{"formula": "UCu2P2", "sg": "P-3m1, #164", "case": "+2.25% biaxial strain parallel to (10-10)", "xc": "DFT (PBEsol)", "volume [Å³/atom]": 16.6}
{"formula": "SnS3", "sg": "P4/nmm, #129", "xc": "r2SCAN-L", "volume [Å³/atom]": 21.9}